Crystal, Symmetry, Case, Method, Remark, Mean electron mass [m_e]
ordered GeS₀.₂₅Se₀.₇₅, Pm, -, rVV10, doubtful, 0.28
ordered GeS₀.₅Se₀.₅, P2₁/m, -, LDA, -, 0.19
ilmenite-type KSbO₃, -, -, LDA, -, 0.45
ordered Mg₀.₅Zn₀.₅Se, P3m1, -, LDA, -, 0.12
ordered CaI₁.₂₅Br₀.₇₅, Cm, -, PBEsol, -, 0.63
Sn₃GeS₄Se₄, P3m1, "free-standing 2D crystal, 1 monolayer", vdW-DF-C09, -, 0.37
ordered In₁.₅Al₀.₅O₃, R3, -, r²SCAN+rVV10, -, 0.24
BN, P-6m2, "free-standing 2D crystal, 3-layer-thick film", GLLB-SC, -, 0.55
ordered AlSb₀.₂₅As₀.₇₅, P-43m, -, r²SCAN+D3(BJ), -, 0.21
NaLiSeS, P3m1, -, PBE+D3(BJ), -, 0.35
AlCl₃, C2/m, "free-standing 2D crystal, 3-layer-thick film", PBE+D3(BJ), -, 1.20
LiO₄I, I4₁/a, "free-standing 2D crystal, 1 monolayer", r²SCAN+D4, -, 1.08